Computed values

formula	case	functional	remark	adsorption energy before reaction (negative if bound) [eV]	ΔE (separated reactants → separated products) [eV]	energy of the adsorbed product state with respect to the separated reactants [eV]	energy to desorb the gaseous product [eV]
α-cristobalite SiO2(101) with 4.9 F per nm²	ligand transfer F* + SnCl4 → Cl* + SnFCl3, which hands Cl to a top Si atom (originally bonded to 3 O and 1 F), 1.63 nm² cell	RPBE//r2SCAN+rVV10	not checked against measurements	0.24	0.82	1.11	-0.28